DFT results

r2SCAN meta-GGA predicts that Pr2FeAlO6 in I4/mmm (remark: 4f levels left out) has a calculated least direct gap of 1.86 eV.

r2SCAN meta-GGA gives AgSrF4 in I4/mcm a calculated least direct gap of 1.44 eV.

r2SCAN+rVV10 gives Ni2UO6 in P312, No. 149 a bulk modulus of 220 GPa, a shear modulus of 82 GPa and a Young's modulus of 219 GPa.

r2SCAN meta-GGA gives PbHgF6 in R-3 a formation energy of -1.9 eV per atom.